PBEsol predicts that Hf₂Nb₃N₄ (P3̄m1, no. 164) has a softest optical mode frequency at q = 0 (negative if unstable) of 59.35 cm^-1.
PBEsol gives ZrCoZn (Cmcm, no. 63) a density of states N(E) averaged over approximately E_F ± 0.2 eV of 0.588 states/eV per atom.